## V3Si2Ge4 in C2
LDA results
remark: doubtful: it includes the strain energy of another functional's geometry
energy of mixing ΔE_mix (reference states: VGe2 and VSi2, both in space group P6222): 24.11 meV atom⁻¹